Computed values

PBEsol gives hexagonal Ni₇Cu₂ (space group P6̄2m, #189) a transverse elastic wave velocity in the polycrystal of 2.642 km/s and a θD^el of 402.4 K.
r²SCAN gives pre-perovskite PTO (P = 15 GPa) a hole conductivity effective mass (directional harmonic mean) of 0.858 m_e.
LDA predicts that monoclinic Sn₃SSeTe (space group Cm, #8) (cell parameters taken from Ge₃SSeTe) has a calculated VBM–CBM gap of 0.00 eV.
PBEsol gives tetragonal VTl₂F₄ (space group I4/mmm, #139) a formation enthalpy of -2.02 eV atom⁻¹.
LDA gives hexagonal lead(II) oxide (space group P6₃mc, #186) a G_VRH of 6.96 GPa, a VRH Young's modulus of 19.67 GPa, a stiffness matrix element C11 of 66.28 GPa, a stiffness matrix element C12 of 60.95 GPa and a stiffness matrix element C13 of 21.60 GPa.
PBEsol gives rhombohedral In₂CoNiSn₂ (space group R3m, #160) (+1.6% isotropic strain within the (112̄0) plane) a mean atomic volume of 19.4 A^3/atom.
PBEsol gives CoCd (space group P6/mmm) (spins parallel) a unit-cell edge length a of 5.059 angstrom, a unit-cell parameter c of 4.534 angstrom, a density ρ of 8.493 g/cm3 and a mean NN distance of 2.585 angstrom.
PET-OMat-S (machine-learned potential) predicts that hexagonal Y₂SnC (space group P6₃/mmc, #194) has a lowest optical-branch frequency at the BZ center (negative for an imaginary mode) of 43.92 cm^-1.
PBEsol predicts that monoclinic Cd₂Hg₈Se₃STe₆ (space group Pm, #6) has a mean atomic volume of 31.9 A^3/atom.
PBEsol gives tetragonal Sc₃CoAg₂ (space group P4/mmm, #123) (+1.5% isotropic strain within the (001) plane) a mean atomic volume of 17.9 A^3/atom.
r²SCAN gives trigonal Hf₃Zr₂TaN₆ (space group P3m1, #156) a K0 of 282 GPa.
rVV10 gives triclinic C₄H₆Cl₁₀Sn₄ (space group P1̄, #2) a conduction-band effective mass of 1.12 m_e.
PBEsol gives AlB2-type WB2 (space group P6/mmm) a lowest optical-branch frequency at the BZ center (negative for an imaginary mode) of 218.0 cm^-1.
HSE06+D3 predicts that monoclinic C₆H₃F₃ (space group C2/c, #15) has a calculated direct band gap of 5.776 eV.
optB88-vdW gives tetragonal Ta₃Al (space group P4/mmm, #123) a density of states N(E) averaged over approximately EF ± 0.2 eV of 0.651 states/eV per atom.
r²SCAN predicts that Sn2Ge3SSe4 (space group R3m) has a mean atomic volume of 24.9 A^3/atom.
HSE06 predicts that PtSn3S6Se2 (space group C2) has a calculated VBM–CBM gap of 1.68 eV.
r²SCAN gives trigonal Zr₂Sn₂S₅Se₃ (space group P3m1, #156) a calculated VBM–CBM gap of 0.84 eV.
r²SCAN+rVV10 predicts that cubic VRh₃ (space group Pm3̄m, #221) (biaxially strained by +1.6% in the (001) plane, cell otherwise fixed) has a calculated VBM–CBM gap of 0.00 eV.
HSE06+D3(BJ) gives trigonal Hf₃TiS₄Se₄ (space group P3̄m1, #164) (+0.5% isotropic strain within the (0001) plane) a calculated VBM–CBM gap of 0.57 eV.
r²SCAN+rVV10 gives trigonal PtSSe (space group P3m1, #156) (-3% isotropic strain within the (0001) plane) a strain along the (0001) plane normal of 6.813 %.
PBEsol gives orthorhombic KAsHf₂O₆ (space group Amm2, #38) a mean atomic volume of 13.7 A^3/atom.
LAK gives hexagonal V₂SiP₂S₂ (space group P6̄m2, #187) a formation enthalpy of -0.33 eV atom⁻¹.
r²SCAN gives tetragonal SrZrN₂ (space group I4̄2d, #122) (P = 4.5 GPa) a hole conductivity effective mass (directional harmonic mean) of 1.029 m_e.